Simulation summary

[rev-vdW-DF2] hydroxylated α-cristobalite SiO2(101) (single silanols, 4.9 OH/nm²), band of the B-O stretch of O bonded to B and Si (mixed with the B-O stretch of O bonded to B and Hf; one mode per cell) at the reacting site after the step B-O-H* + HfCl4 → B-O-HfCl3* + HCl (earlier: BCl3 binds at O-H and loses Cl as HCl, then H2O replaces the grafted group's Cl with OH, releasing HCl (twice)), 1.6 nm² cell (remark: not checked against measurements; the product may have lower forms): infrared intensity per cell for polarization perpendicular to the surface = 350 km/mol
[GGA-PBEsol] β-Si3N4(0001) functionalized with NH2 at 6.0/nm² and NH at 6.0/nm², band of the rock of NH2 bonded to Si (mixed with the twist of NH2 bonded to Hf and Si; the higher in wavenumber of 2 such; one mode per cell) at the reacting site after the step N-H* + N-Hf(NH2)3* → (N)2Hf(NH2)2* + NH3 (earlier: HfCl4 binds at N-H and loses Cl as HCl, then NH3 replaces the grafted group's Cl with NH2, releasing HCl (three times)), 1.5 nm² cell (remark: not checked against measurements; the product may have lower forms; rough, from few k-points): per-cell infrared absorption intensity summed over x and y in the surface plane = 110 km/mol